PBEsol+DMFT gives Y2PdAg [Fm-3m] a largest long-lived d-shell local moment in the paramagnetic state of 0.017 μB, a largest equal-time local magnetic moment of any d shell of 0.744 μB and a m*/m_band of 1.004.